Computed values

hybrid DFT (HSE06) predicts that a Si vacancy near the interface of SiO2 on 4H-SiC(11-20) (4H-SiC side of interface 2, depth 3.8 Å, site with 4 C neighbors) (remark: one site in one model; the defect moves or rebonds away from this site; this method missed its lab check) has a vertical level above valence band of 4H-SiC (charge +1 to 0) of 2.50 eV, a relaxation energy after the vertical transition (charge +1 to 0) of 0.46 eV, a vertical level above valence band of 4H-SiC (charge 0 to +1) of 1.51 eV, a relaxation energy after the vertical transition (charge 0 to +1) of 0.53 eV and a mass-weighted displacement ΔQ between the charge states (+1/0) of 1.7 amu^½ Å.